Q: What does HSE06 give for Zr₂BaO₅ (space group C2/m)?
A: The calculated energy gap is 4.7 eV.